Simulation summary

Compound	Space group	Theory	Density of states within about 0.4 eV of the Fermi energy [states/eV per atom]
Hf24Ga6SiC17	P31m	DFT (r2SCAN)	0.192